DFT results

A struck Si lattice atom in O2Si (α-quartz phase, one run, 39.1 eV primary knock-on atom with 4 bonds to O, 180 atoms, T = 0 K, initial velocity along [-0.41 0.18 0.24 -1] at 51° to one of its bond vectors, aimed 1.2 Å off the O atom 1.1 Å ahead) was studied in r²SCAN molecular dynamics, where its final number of oxygen vacancies (V_O) equals 0.00, its final number of silicon vacancies (V_Si) equals 1, its number of surviving interstitials, off-site atoms and antisites equals 9, its number of same-species replacements equals 0.00 and its distance between the initial and final positions of the primary knock-on atom (PKA) equals 6.4 Å.